Simulation summary

According to PET-OMat-S (machine-learned potential), LaRuIrB2 in #119 has a formation energy of -0.60 eV/atom.